Within HSE06, Sb substituting for Sn (next to 6 S) in Sn3PtS7Se (Cm) (1 in 6) is found to have a theoretical energy separation between the highest filled and lowest empty states of 0.000 eV. PdAg5Sc2In4 (I4mm, no. 107) was studied in PBEsol, where its density of states N(E) averaged over approximately E_F ± 0.4 eV equals 0.354 states/eV per atom and its ΔE_mix vs. P4/mmm In2ScPd3 and P4/mmm In2ScAg3 equals -11.97 meV atom⁻¹. Rh4Mn4Zr3HfGe4 (P-43m, no. 215) was studied in HSE06, where its volumetric mass density equals 9.811 g/cm3, its average distance from each atom to its closest neighbor equals 2.660 angstrom, its a-axis lattice constant equals 6.150 angstrom, its mean nearest-neighbour (NN) distance of zirconium for a coordination number of 8 equals 2.665 angstrom and its mean nearest-neighbour (NN) distance of hafnium for a coordination number of 8 equals 2.657 angstrom. Within PBEsol, a sulfur-for-tellurium substitution in Zr3Te (P4/mmm, no. 123) (1 in 8) is found to have a substitutional energy of -0.2 eV.